Simulation summary

* Sc3PTe (space group P21/m): r²SCAN electrons per atom (filled shells, Te 5p) 4.6, band centre from the Fermi level (filled shells, Te 5p) -4.39 eV
* Ba6Au5Ge (space group Cmmm): r²SCAN electrons per atom (filled shells, Ba 5p) 6.0, band centre from the Fermi level (filled shells, Ba 5p) -14.23 eV, electrons per atom (filled shells, Au 5d) 9.9, band centre from the Fermi level (filled shells, Au 5d) -4.49 eV, electrons per atom (filled shells, Ge 4s) 1.8, band centre from the Fermi level (filled shells, Ge 4s) -7.48 eV
* LaYPt$_{10}$ (space group Pmmm): r²SCAN electrons per atom (filled shells, Pt 5d) 8.9, band centre from the Fermi level (filled shells, Pt 5d) -3.42 eV
* Zr3BiTe (space group P21/m): r2SCAN+rVV10 electrons per atom (filled shells, Te 5s) 1.7, band centre from the Fermi level (filled shells, Te 5s) -12.25 eV, electrons per atom (filled shells, Te 5p) 4.3, band centre from the Fermi level (filled shells, Te 5p) -4.01 eV
* CsK3ZnSb2 (space group P63/mmc): r2SCAN+rVV10 electrons per atom (filled shells, Cs 5p) 6.0, band centre from the valence band top (filled shells, Cs 5p) -9.48 eV, electrons per atom (filled shells, K 3p) 6.0, band centre from the valence band top (filled shells, K 3p) -14.61 eV, electrons per atom (filled shells, Zn 3d) 10, band centre from the valence band top (filled shells, Zn 3d) -6.88 eV
* La$_{2}$Ni$_{7}$Al$_{12}$ (space group P$\bar{6}$): r²SCAN electrons per atom (filled shells, La 5d) 2.4, band centre from the Fermi level (filled shells, La 5d) -2.52 eV, electrons per atom (filled shells, La 4f) 0.2, band centre from the Fermi level (filled shells, La 4f) -1.76 eV, electrons per atom (filled shells, Ni 3d) 8.9, band centre from the Fermi level (filled shells, Ni 3d) -2.21 eV
* AgSb4 (space group P21/c): r2SCAN+rVV10 electrons per atom (filled shells, Ag 4d) 9.8, band centre from the Fermi level (filled shells, Ag 4d) -5.07 eV, electrons per atom (filled shells, Sb 5s) 1.8, band centre from the Fermi level (filled shells, Sb 5s) -9.33 eV, electrons per atom (filled shells, Sb 5p) 3.3, band centre from the Fermi level (filled shells, Sb 5p) -3.12 eV
* Ca3Al2Sn4 (space group C2/m): r²SCAN electrons per atom (filled shells, Al 3p) 2.2, band centre from the Fermi level (filled shells, Al 3p) -4.14 eV, electrons per atom (filled shells, Sn 5s) 1.5, band centre from the Fermi level (filled shells, Sn 5s) -7.59 eV, electrons per atom (filled shells, Sn 5p) 3.4, band centre from the Fermi level (filled shells, Sn 5p) -2.64 eV
* langasite-type Sr$_{3}$Fe$_{3}$SbSi$_{2}$O$_{14}$: r2SCAN+U electrons per atom (filled shells, Si 3p) 0.9, band centre from the valence band top (filled shells, Si 3p) -3.80 eV, electrons per atom (filled shells, O 2p) 5.2, band centre from the valence band top (filled shells, O 2p) -2.29 eV
* CrVO$_{4}$ (space group Imma): r2SCAN+U electrons per atom (filled shells, Cr 3d) 4.0, band centre from the valence band top (filled shells, Cr 3d) -2.40 eV, electrons per atom (filled shells, V 3d) 2.9, band centre from the valence band top (filled shells, V 3d) -4.59 eV, electrons per atom (filled shells, O 2p) 4.8, band centre from the valence band top (filled shells, O 2p) -3.69 eV
* La2Au3GaGe4 (space group P-4m2): r²SCAN electrons per atom (filled shells, La 5d) 2.1, band centre from the Fermi level (filled shells, La 5d) -3.01 eV, electrons per atom (filled shells, La 4f) 0.2, band centre from the Fermi level (filled shells, La 4f) -1.86 eV, electrons per atom (filled shells, Au 5d) 9.5, band centre from the Fermi level (filled shells, Au 5d) -5.69 eV
* NaTlReF$_{6}$ (space group P$\bar{3}$1c): r²SCAN electrons per atom (filled shells, F 2p) 5.6, band centre from the valence band top (filled shells, F 2p) -5.10 eV
* LiSr$_{2}$CuP$_{2}$ (space group P$\bar{6}$m2): r²SCAN electrons per atom (filled shells, Cu 3d) 9.8, band centre from the valence band top (filled shells, Cu 3d) -3.01 eV, electrons per atom (filled shells, P 3p) 4.8, band centre from the valence band top (filled shells, P 3p) -2.32 eV
* Y$_{2}$MnRuSi$_{2}$ (space group P$\bar{4}$m2): r²SCAN electrons per atom (filled shells, Y 4d) 2.1, band centre from the Fermi level (filled shells, Y 4d) -2.03 eV, electrons per atom (filled shells, Mn 3d) 5.6, band centre from the Fermi level (filled shells, Mn 3d) -2.93 eV, electrons per atom (filled shells, Ru 4d) 7.5, band centre from the Fermi level (filled shells, Ru 4d) -2.54 eV
* Sc$_{5}$Ru$_{4}$Ge (space group P4/mmm): r²SCAN electrons per atom (filled shells, Ge 4p) 3.1, band centre from the Fermi level (filled shells, Ge 4p) -2.93 eV
* Rb$_{3}$LiPtO$_{4}$ (space group C2/c): r²SCAN electrons per atom (filled shells, Rb 4p) 5.9, band centre from the valence band top (filled shells, Rb 4p) -10.95 eV, electrons per atom (filled shells, Pt 5d) 7.7, band centre from the valence band top (filled shells, Pt 5d) -4.23 eV, electrons per atom (filled shells, O 2p) 5.1, band centre from the valence band top (filled shells, O 2p) -2.70 eV
* Ba$_{3}$Cu$_{2}$Ga$_{2}$ (space group C2/m): r²SCAN electrons per atom (filled shells, Ga 4p) 2.9, band centre from the Fermi level (filled shells, Ga 4p) -1.47 eV
* Ba$_{2}$Ag$_{3}$GaGe$_{4}$ (space group P$\bar{4}$m2): r²SCAN electrons per atom (filled shells, Ga 4p) 2.2, band centre from the Fermi level (filled shells, Ga 4p) -3.91 eV, electrons per atom (filled shells, Ge 4s) 1.6, band centre from the Fermi level (filled shells, Ge 4s) -8.19 eV, electrons per atom (filled shells, Ge 4p) 3.2, band centre from the Fermi level (filled shells, Ge 4p) -2.50 eV
* BaPd (space group Cmcm): r²SCAN electrons per atom (filled shells, Ba 5p) 6.0, band centre from the Fermi level (filled shells, Ba 5p) -13.69 eV, electrons per atom (filled shells, Pd 4d) 9.7, band centre from the Fermi level (filled shells, Pd 4d) -2.33 eV
* Hf3RhCu2Al3 (space group P-62m): r²SCAN electrons per atom (filled shells, Al 3p) 2.5, band centre from the Fermi level (filled shells, Al 3p) -3.00 eV
* Cs$_{3}$AgCa$_{2}$Cl$_{9}$ (space group P$\bar{3}$m1): r2SCAN+rVV10 electrons per atom (filled shells, Cs 5p) 6.0, band centre from the Fermi level (filled shells, Cs 5p) -6.62 eV, electrons per atom (filled shells, Ag 4d) 9.5, band centre from the Fermi level (filled shells, Ag 4d) -3.10 eV, electrons per atom (filled shells, Cl 3p) 5.7, band centre from the Fermi level (filled shells, Cl 3p) -1.85 eV
* Y$_{3}$Ga$_{5}$HfO$_{14}$ (space group P321): r²SCAN electrons per atom (filled shells, Y 4d) 1.1, band centre from the valence band top (filled shells, Y 4d) -2.24 eV, electrons per atom (filled shells, Ga 4s) 0.5, band centre from the valence band top (filled shells, Ga 4s) -5.11 eV, electrons per atom (filled shells, Ga 4p) 0.8, band centre from the valence band top (filled shells, Ga 4p) -3.04 eV
* Zr3NiIr2GaAl2 (space group Amm2): r²SCAN electrons per atom (filled shells, Zr 4d) 3.0, band centre from the Fermi level (filled shells, Zr 4d) -2.77 eV, electrons per atom (filled shells, Ni 3d) 8.9, band centre from the Fermi level (filled shells, Ni 3d) -2.24 eV, electrons per atom (filled shells, Ir 5d) 8.0, band centre from the Fermi level (filled shells, Ir 5d) -3.26 eV
* ZrSnF$_{6}$ (space group Fm$\bar{3}$m): r²SCAN electrons per atom (filled shells, F 2p) 5.6, band centre from the valence band top (filled shells, F 2p) -3.89 eV